First-principles data

adsorbate-free Al(111) surface, ordered monolayer of the phosphonic acid C12H27O3P (R-PO(OH)2 → RPO3H* + ½ H2, R = dodecyl), 1-molecule cell, 3.63 molecules/nm² | BEEF-vdW on rev-vdW-DF2 geometries (remark: not checked against measurements) | Φ_bare 4.29 eV
adsorbate-free Ag(111) surface, ordered monolayer of the sulfonic acid C18H38O3S (R-SO3H → RSO3* + ½ H2, R = octadecyl), 1-molecule cell, 3.47 molecules/nm² | optB88-vdW on rev-vdW-DF2 geometries (remark: not checked against measurements; noisy by about 0.05 eV) | Φ_bare 4.81 eV
adsorbate-free Ir(111) surface, ordered monolayer of the phosphonic acid C6H6F9O3P (R-PO(OH)2 → RPO3H* + ½ H2, R = 1H,1H,2H,2H-perfluorohexyl), 2-molecule cell, 3.14 molecules/nm² | r2SCAN+rVV10 on rev-vdW-DF2 geometries (remark: not checked against measurements) | Φ_bare 5.65 eV
adsorbate-free Rh(111) surface, ordered monolayer of the phosphonic acid C6H7O3P (R-PO(OH)2 → RPO3H* + ½ H2, R = phenyl), 2-molecule cell, 4.6 molecules/nm² | optB88-vdW on rev-vdW-DF2 geometries (remark: not checked against measurements; noisy by about 0.05 eV) | Φ_bare 5.46 eV
pristine RuO2(110), ordered monolayer of the amine C18H39N (R-NH2 → RNH2*, R = octadecyl), 2-molecule cell, 5.1 molecules/nm² | r2SCAN+rVV10 on rev-vdW-DF2 geometries (remark: not checked against measurements; r2SCAN+rVV10's magnetism here may be an artefact) | Φ_bare 5.61 eV
pristine RuAl(110), ordered monolayer of the phosphonic acid C6H7O3P (R-PO(OH)2 → RPO3H* + ½ H2, R = phenyl), 2-molecule cell, 3.19 molecules/nm² | rev-vdW-DF2 (remark: not checked against measurements; r2SCAN+rVV10's magnetism here may be an artefact) | Φ_bare 4.95 eV
adsorbate-free Cu(110) surface, ordered monolayer of the phosphonic acid C8H19O3P (R-PO(OH)2 → RPO3H* + ½ H2, R = octyl), 2-molecule cell, 3.19 molecules/nm² | BEEF-vdW on rev-vdW-DF2 geometries (remark: not checked against measurements) | Φ_bare 4.65 eV